Pb8S3Se5 (Pm), +0.8% biaxial strain in the (001) plane by DFT (PBEsol) (remark: doubtful) -> electron effective mass 0.12 m0
BaCuSF (P4/nmm) by DFT (PBEsol) -> electron effective mass 0.49 m0
Sn<sub>2</sub>Pb<sub>6</sub>Se<sub>5</sub>Te<sub>3</sub> (Pm, #6) by DFT-LDA (remark: doubtful: the gap is so narrow that the bands may be inverted) -> electron effective mass 0.12 m0
InAsO<sub>4</sub> (P3<sub>1</sub>21, #152), +0.8% biaxial strain parallel to (0001) by DFT-LDA -> electron effective mass 0.39 m0
Sc<sub>2</sub>BiFeO<sub>6</sub> (R3, #146) by DFT (PBEsol) (remark: doubtful) -> electron effective mass 3.50 m0
W3MoSe4Te4 (Pmm2), +2% uniaxial strain along [001] by PBE+D3(BJ) (remark: doubtful) -> electron effective mass 0.47 m0
alpha-GaPO<sub>4</sub> (P3<sub>1</sub>21, #152), +3.6% biaxial strain parallel to (0001) by DFT-LDA -> electron effective mass 0.50 m0
B2NP (Cmm2) by PBE+D3(BJ) -> electron effective mass 0.42 m0